Simulation summary

With rev-vdW-DF2, we obtain for HI on Cp-precovered Mo(110) (2.3 Cp/nm²) (surface cell area 1.75 nm²) a closest I(ads)–Mo(surf) contact of 2.85 Å and an I-H bond length of the adsorbed species of 1.83 Å.